## Ag2CO3 (space group C2/m)
DFT (PBEsol) results
mean distance from the Ag site to its first shell of neighbours: 2.841 Å